Computed values

potassium copper chloride KCuCl<sub>2</sub> (P4/mmm, No. 123), keeping the AgCuCl<sub>2</sub> lattice by GGA-PBE (remark: doubtful) => relative permittivity ε<sub>r</sub> (electronic contribution, averaged over directions) 4.758
AuScZr2O6 (Pmm2) by GGA-PBEsol => hole effective mass (harmonic mean over directions) 1.764 m0
Sc<sub>2</sub>InBN<sub>4</sub> (P3m1, No. 156), external pressure of 8 GPa by SevenNet-l3i5 (machine-learned potential) => average volume per atom 12 A^3/atom
indium aluminum arsenide In<sub>2</sub>AlAs<sub>3</sub> (Pm, No. 6) by r²SCAN => computed band gap 0.8 eV